| Compound | Case | Functional | Remark | Result |
|---|---|---|---|---|
| amorphous InGaZnO4 of low density (4.75 g/cm³) | O atom (bonded to 1 Ga and 2 Zn at 1.76 to 1.97 Å), defect-free, quenched sample 5 | DFT-r2SCAN | such values missed their lab check; a learned potential made the glass; the sign means little, as η is near 1 | ¹⁷O quadrupolar coupling constant C_Q 4.69 MHz; quadrupolar asymmetry 0.92 |
| amorphous In-Ga-Zn oxide (In:Ga:Zn = 5:1:3) | O atom (bonded to 3 In and 1 Zn; 3.80 Å from the defect) at an O vacancy holding two H (charge +2; as one H on metal and a hydroxyl; the missing O was bonded to 2 In and 1 Zn; nearest metals In at 2.0 Å, In at 2.1 Å, Zn at 2.3 Å, In at 3.2 Å and Zn at 3.3 Å) | LAK on r2SCAN geometries | such values missed their lab check; a learned potential made the glass | ¹⁷O quadrupolar coupling constant C_Q -2.24 MHz |
| amorphous multicomponent oxide with In, Ga and Zn cations in a mole ratio of 2:1:1 | O atom (bonded to 2 In and 1 Ga; 3.61 Å from the defect) at an O vacancy holding one H (charge +1; as H on metal; the missing O was bonded to 2 In and 1 Ga; nearest metals In at 2.1 Å, In at 2.4 Å, Zn at 2.6 Å, Ga at 2.7 Å and Zn at 3.1 Å) | DFT-r2SCAN | such values missed their lab check; a learned potential made the glass | ¹⁷O quadrupolar coupling constant C_Q 5.98 MHz; quadrupolar asymmetry 0.51 |
| amorphous multicomponent oxide with In, Ga and Zn cations in a mole ratio of 3:1:2 | O atom (bonded to 2 In and 1 Ga; 2.60 Å from the defect) at an O vacancy (charge 0; the missing O was bonded to 2 In, 1 Ga and 1 Zn; nearest metals In at 1.5 Å, In at 1.7 Å, Ga at 2.3 Å, Zn at 2.9 Å and Ga at 3.4 Å) | LAK on r2SCAN geometries | such values missed their lab check; a learned potential made the glass; includes a lasting rearrangement of the glass | ¹⁷O quadrupolar coupling constant C_Q 4.66 MHz |
| amorphous multicomponent oxide with In, Ga and Zn cations in a mole ratio of 10:1:1 | O atom (bonded to 3 In; 2.95 Å from the defect) at an O vacancy holding one H (charge -1; as H on metal; the missing O was bonded to 2 In and 1 Ga; nearest metals Ga at 2.0 Å, In at 2.7 Å, In at 3.0 Å, In at 3.1 Å and In at 3.4 Å) | LAK on r2SCAN geometries | such values missed their lab check; a learned potential made the glass; it may ionize in a larger cell; metals trap two of the electrons, and in HSE06 such forms are almost never as stable as charge +1; includes a lasting rearrangement of the glass | ¹⁷O quadrupolar coupling constant C_Q 5.95 MHz |
| amorphous multicomponent oxide with In, Ga and Zn cations in a mole ratio of 2:1:2 | O atom (bonded to 3 In and 1 Ga; 3.28 Å from the defect) at an O vacancy holding two H (charge 0; as two H on metals; the missing O was bonded to 1 In, 1 Ga and 2 Zn; nearest metals Zn at 2.0 Å, Zn at 2.0 Å, Ga at 2.5 Å, In at 2.8 Å and Zn at 3.1 Å) | LAK on r2SCAN geometries | such values missed their lab check; a learned potential made the glass; includes a lasting rearrangement of the glass | ¹⁷O quadrupolar coupling constant C_Q 3.09 MHz |
| amorphous multicomponent oxide with In, Ga and Zn cations in a mole ratio of 1:4:1 | O atom (bonded to 1 In, 1 Ga and 1 Zn at 1.83 to 2.11 Å), pristine, quenched model 1 | HSE06 on r2SCAN geometries | such values missed their lab check; a learned potential made the glass | ¹⁷O quadrupolar coupling constant C_Q 5.35 MHz |
| amorphous multicomponent oxide with In, Ga and Zn cations in a mole ratio of 1:1:2 | O atom (bonded to 1 In and 3 Zn; 3.03 Å from the defect) at an O vacancy holding one H (charge +1; as H on metal; the missing O was bonded to 1 In, 1 Ga and 2 Zn; nearest metals Zn at 1.9 Å, Ga at 1.9 Å, In at 2.2 Å, Zn at 2.4 Å and In at 3.4 Å) | DFT-r2SCAN | such values missed their lab check; a learned potential made the glass | ¹⁷O quadrupolar coupling constant C_Q 4.44 MHz; quadrupolar asymmetry 0.19 |
| amorphous In-Ga-Zn oxide (In:Ga:Zn = 5:1:6) | O atom (bonded to 3 In; 3.49 Å from the defect) at an O vacancy holding two H (charge +2; as one H on metal and a hydroxyl; the missing O was bonded to 3 In; nearest metals In at 2.0 Å, In at 2.3 Å, In at 2.6 Å, In at 2.9 Å and In at 3.3 Å) | DFT-r2SCAN | such values missed their lab check; a learned potential made the glass | ¹⁷O quadrupolar coupling constant C_Q 3.65 MHz; quadrupolar asymmetry 0.89 |
| amorphous multicomponent oxide with In, Ga and Zn cations in a mole ratio of 4:2:3 | O atom (bonded to 2 In and 1 Zn at 1.91 to 2.12 Å), pristine, quenched model 5 | DFT-r2SCAN | such values missed their lab check; a learned potential made the glass | ¹⁷O quadrupolar coupling constant C_Q 5.03 MHz; quadrupolar asymmetry 0.54 |
| amorphous multicomponent oxide with In, Ga and Zn cations in a mole ratio of 1:3:2 | O atom (bonded to 1 In and 2 Ga; 3.07 Å from the defect) at interstitial H (charge -1; as a hydroxyl; nearest metals Zn at 2.6 Å, Ga at 2.6 Å, Ga at 2.7 Å, In at 3.3 Å and In at 3.3 Å) | LAK on r2SCAN geometries | such values missed their lab check; a learned potential made the glass; metals trap two of the electrons, and in HSE06 such forms are almost never as stable as charge +1; the sign means little, as η is near 1 | ¹⁷O quadrupolar coupling constant C_Q -2.51 MHz |
| amorphous In-Zn-O with In:Zn = 2:1 | O atom (bonded to 2 In and 2 Zn; 2.78 Å from the defect) at interstitial H (charge -1; as a hydroxyl; nearest metals Zn at 2.3 Å, Zn at 2.5 Å, In at 2.7 Å, In at 2.9 Å and In at 2.9 Å) | HSE06 on r2SCAN geometries | such values missed their lab check; a learned potential made the glass; it may ionize in a larger cell; metals trap two of the electrons, and in HSE06 such forms are almost never as stable as charge +1; includes a lasting rearrangement of the glass | ¹⁷O quadrupolar coupling constant C_Q -1.17 MHz |
| amorphous Ga-Zn-O with Ga:Zn = 5:1 | O atom (bonded to 3 Ga at 1.84 to 1.88 Å) (the lower in coupling of 2 such), pristine, quenched model 1 | LAK on r2SCAN geometries | such values missed their lab check; a learned potential made the glass | ¹⁷O quadrupolar coupling constant C_Q 5.00 MHz |
| amorphous In-Zn-O with In:Zn = 1:1 | O atom (bonded to 3 In; to 2 In and 1 Zn without the defect; 1.68 Å from the defect) at an O vacancy (charge +2; the missing O was bonded to 4 In; nearest metals In at 2.1 Å, In at 2.3 Å, In at 2.3 Å, In at 2.6 Å and Zn at 3.0 Å) | DFT-r2SCAN | such values missed their lab check; a learned potential made the glass | ¹⁷O quadrupolar coupling constant C_Q -4.21 MHz; quadrupolar asymmetry 0.61 |
| glassy Ga₂O₃ | O atom (bonded to 3 Ga; 3.08 Å from the defect) at interstitial H (charge +1; as a hydroxyl; nearest metals Ga at 2.4 Å, Ga at 2.4 Å, Ga at 2.7 Å, Ga at 2.7 Å and Ga at 2.7 Å) | DFT-r2SCAN | such values missed their lab check; a learned potential made the glass | ¹⁷O quadrupolar coupling constant C_Q 6.08 MHz; quadrupolar asymmetry 0.17 |
| amorphous In-Zn-O with In:Zn = 1:3 | O atom (bonded to 3 Zn; to 5 Zn without the defect; 2.96 Å from the defect) at interstitial H (charge +1; as a hydroxyl; nearest metals Zn at 2.4 Å, Zn at 2.5 Å, Zn at 2.6 Å, In at 2.7 Å and Zn at 2.8 Å) | DFT-r2SCAN | such values missed their lab check; a learned potential made the glass; includes a lasting rearrangement of the glass | ¹⁷O quadrupolar coupling constant C_Q -4.58 MHz; quadrupolar asymmetry 0.46 |